According to PET-OMat-S (machine-learned potential), the tantalum chromium niobium carbide Ta2Cr3NbC6 (space group Pmmm, no. 47) ([010] axis strained uniaxially by -0.75%) has a strain energy of 0.915 meV per atom and a uniaxial stress (+ tensile, − compressive) of -3.904 GPa.

At the r2SCAN+rVV10 level, CuAu-ordered AsGa2P (space group P-4m2, no. 115) (+1% (001) biaxial strain) shows a strain energy of 2.256 meV per atom and a mean in-plane stress (negative in compression) of 1.440 GPa.

At the MACE-MPA-0 (machine-learned potential) level, the Ti-Co-Al compound Ti3Co2Al2 (space group C2/m, no. 12) (+0.75% (001) biaxial strain) shows a strain energy of 0.876 meV per atom and a mean in-plane stress (negative in compression) of 1.302 GPa.

According to PET-OMAD-S (machine-learned potential), wolframite-type scandium niobate (space group P2/c, no. 13) (-1% (001) biaxial strain) has a strain energy of 2.120 meV per atom and a mean in-plane stress (negative in compression) of -3.003 GPa.

According to PBE, TaNbO5 (space group P21/m) (-1.5% biaxial strain in the (001) plane) has a strain energy of 7.723 meV per atom and a mean in-plane stress (negative in compression) of -5.238 GPa.

According to PBEsol, a sheet of VSe2 (-0.5% uniaxial strain along a shortest lattice vector) (remark: not the ground state) has a strain energy of 0.256 meV per atom and a uniaxial stress (tension positive) of -0.409 N/m.

At the PET-OMat-S (machine-learned potential) level, the barium zirconium titanium oxide Ba2ZrTiO6 (space group Pmm2, no. 25) (shear strain of +0.75% between the [001] and [100] directions) (remark: doubtful: the cells may differ in a second way, such as a distortion that only some of them made, so their differences needn't come from the stated change) shows a strain energy of -5.175 meV per atom and a shear stress of 0.052 GPa.

According to PET-OMat-S (machine-learned potential), Fe6Co (space group C2/m) (-0.5% uniaxial strain along [001]) has a strain energy of 0.206 meV per atom and a uniaxial stress (+ tensile, − compressive) of -1.208 GPa.

According to r2SCAN+D3(BJ), zirconium tribromide (space group P6_3/mcm, no. 193) (+0.8% (11-20) biaxial strain) has a strain energy of 0.552 meV per atom and a mean in-plane stress (negative in compression) of 0.430 GPa.

According to PET-MAD-S 1.6 (machine-learned potential), ε-iron (+1.5% (0001) biaxial strain) has a strain energy of 7.578 meV per atom and a mean in-plane stress (negative in compression) of 8.008 GPa.

At the PET-OMAD-S (machine-learned potential) level, Ba2O6TeZn (space group Fm-3m, no. 225) (-2% (001) biaxial strain) shows a strain energy of 6.668 meV per atom and a mean in-plane stress (negative in compression) of -4.112 GPa.

According to PET-OMAD-S (machine-learned potential), ZrTiNb4N6 (space group C2) (+1.6% biaxial strain in the (001) plane, other dimensions held) has a strain energy of 9.878 meV per atom and a mean in-plane stress (negative in compression) of 9.012 GPa.

At the MS2 level, the copper cobalt nickel phosphide Cu3CoNi2P3 (space group Amm2, no. 38) (-1.5% (010) biaxial strain) (remark: doubtful: it includes the strain energy of another functional's geometry) shows a strain energy of -1.810 meV per atom.

At the PBEsol level, the cesium rubidium tin iodide CsRbSnI6 (space group F-43m, no. 216) (+1.5% (111) biaxial strain) shows a strain energy of 1.317 meV per atom and a mean in-plane stress (negative in compression) of 0.315 GPa.

According to r²SCAN, Sc2In3AlN6 (space group Pm) (+1% uniaxial strain along [100]) has a strain energy of 0.978 meV per atom and a uniaxial stress (+ tensile, − compressive) of 2.927 GPa.

According to CHGNet 0.3.0 (machine-learned potential), orthorhombic TiNiSi (space group Pnma) (-1.5% biaxial strain in the (001) plane) has a strain energy of 2.513 meV per atom and a mean in-plane stress (negative in compression) of -1.897 GPa.

According to MEAM (force field), the Pd-Ni compound PdNi2 (space group Immm, no. 71) (+1% (010) biaxial strain) has a strain energy of 1.413 meV per atom and a mean in-plane stress (negative in compression) of 1.798 GPa.

At the PET-OMat-S (machine-learned potential) level, CrSi2-type tantalum digermanide ([0001] axis strained uniaxially by +3%) shows a strain energy of 10.52 meV per atom and a uniaxial stress (+ tensile, − compressive) of 6.697 GPa.

At the revPBE+D3(BJ) level, an ultrathin sheet of zinc chloride (both in-plane lattice constants changed by +1%) shows a strain energy of 1.002 meV per atom and an average in-plane stress σ_2D (+ tensile, − compressive) of 0.573 N/m.

At the PBE level, InAlN2 (space group P3m1) (-3% biaxial strain in the (0001) plane) shows a strain energy of 23.26 meV per atom and a mean in-plane stress (negative in compression) of -9.636 GPa.

According to LDA, beta-InSe (space group P63/mmc) (+1.6% biaxial strain in the (0001) plane) has a strain energy of 3.570 meV per atom and a mean in-plane stress (negative in compression) of 1.183 GPa.

At the PET-OMAD-S (machine-learned potential) level, ZrTi2N3 (space group P2/m) (-2.4% uniaxial strain along [010]) shows a strain energy of 6.006 meV per atom and a uniaxial stress (+ tensile, − compressive) of -8.079 GPa.

According to LDA, AsSSe2Tl3 (space group Cm, no. 8) ([001] axis strained uniaxially by +0.8%) has a strain energy of 0.142 meV per atom and a uniaxial stress (+ tensile, − compressive) of 0.207 GPa.

According to MACE-MPA-0+D3(BJ) (machine-learned potential), niobium oxide arsenate (space group P4/nmm, no. 129) ([110] axis strained uniaxially by -2%) has a strain energy of 2.306 meV per atom and a uniaxial stress (+ tensile, − compressive) of -2.701 GPa.

According to PBE+D3(BJ), hafnium tetrachloride (space group P2/c, no. 13) (-1.5% (001) biaxial strain) has a strain energy of 1.277 meV per atom and a mean in-plane stress (negative in compression) of -0.356 GPa.

At the MACE-MPA-0 (machine-learned potential) level, Mg2SSe (space group P4/mmm) (-1.5% uniaxial strain along [110]) shows a strain energy of 1.535 meV per atom and a uniaxial stress (+ tensile, − compressive) of -1.739 GPa.

At the PET-OMat-S (machine-learned potential) level, the Fe-Co-Pt-Ni compound FeCoPtNi (space group Pmmm, no. 47) (+2% (001) biaxial strain) shows a strain energy of 7.851 meV per atom and a mean in-plane stress (negative in compression) of 4.840 GPa.

According to rigid-ion Morse (force field), GeO6Si2 (space group C2, no. 5) (+3% (001) biaxial strain) has a strain energy of 5.369 meV per atom and a mean in-plane stress (negative in compression) of 2.018 GPa.

At the MACE-MPA-0 (machine-learned potential) level, HfN6Nb2Ti2Zr (space group P3m1, no. 156) (-1.2% (0001) biaxial strain) shows a strain energy of 3.640 meV per atom and a mean in-plane stress (negative in compression) of -4.531 GPa.

At the PET-MAD-S 1.6 (machine-learned potential) level, the hafnium titanium nitride Hf2Ti3N5 (space group C2/m, no. 12) (+2% (001) biaxial strain) shows a strain energy of 12.27 meV per atom and a mean in-plane stress (negative in compression) of 9.161 GPa.

At the PBEsol level, gallium niobate (space group C2/m, no. 12) ((010) biaxial strain, ε_∥ = +1.5%, ε_⊥ = 0) shows a strain energy of 6.277 meV per atom and a mean in-plane stress (negative in compression) of 5.618 GPa.

At the PET-OMat-S (machine-learned potential) level, Ba2LaO6Sb (space group R-3, no. 148) (-1% (0001) biaxial strain) shows a strain energy of 1.922 meV per atom and a mean in-plane stress (negative in compression) of -1.855 GPa.